DFT results

crystal & symmetry & functional & remark & result & measured \\
\hline
ZnGaAlTe4 & I-4 & r2SCAN & - & electronic permittivity by r2SCAN 8.28 & - \\
K2AgCuF6 & P4/mbm & r2SCAN & - & largest atomic moment 0.72 μB; magnetisation 0.00 T; lead of parallel spins over the best other order -18 meV per magnetic atom & - \\
CoRhGe & #63 & r2SCAN & - & volume 13.1 Å³ per atom & - \\
Li2AuP & #15 & HSEsol & - & net moment 0.00 μB per atom & - \\
Cs2BeS2 & #72 & HSEsol & - & calculated least direct gap 3.88 eV; density 3.95 g/cm³; energy above competing phases 19 meV/atom & - \\
CsZr2Se6 & #71 & r2SCAN & - & density 5.43 g/cm³; energy above competing phases 12 meV/atom; cohesive energy 4.39 eV/atom; states at Fermi level 0.07 per eV per atom & - \\
Na2CuMnO4 & #12 & r2SCAN+U & - & calculated band gap 0.94 eV & - \\
inverse spinel FeGa2O4 & #74 & r2SCAN+rVV10 & - & density 5.96 g/cm³; energy above competing phases 56 meV/atom; cohesive energy 5.09 eV/atom; states at Fermi level 0.10 per eV per atom & - \\
Hf3TaFe7Be & #156 & r2SCAN & - & net moment 0.00 μB per atom & - \\
KH2AsO4 & Fdd2 & r2SCAN & - & density 2.86 g/cm³; energy above competing phases -30 meV/atom; cohesive energy 3.94 eV/atom & KH2AsO4 (I-42d): density 2.87 g/cm³ (single crystal) \\
Na2HgMoF4 & I4/mmm & HSE06 & - & net moment 0.00 μB per atom & - \\
TaVO4 & #30 & r2SCAN+rVV10 & the magnetic order is undecided & net moment 0.33 μB per atom & - \\
Re2RuRh2 & R3m & r2SCAN & - & net moment 0.00 μB per atom & - \\
SrPa2O6 & #194 & r2SCAN & - & density 8.35 g/cm³; cohesive energy 7.29 eV/atom & - \\
Mn2SnSb & #187 & r2SCAN & - & density 6.90 g/cm³; cohesive energy 3.20 eV/atom; states at Fermi level 0.384 per eV per atom & - \\
rutile VO2 & - & PBEsol & - & width W of the frontier d bands 5.92 eV; strongest hopping in the frontier d bands 0.521 eV; dimensions in which the strong hoppings join the ions 3; spread of the frontier d orbitals' levels 3.26 eV & - \\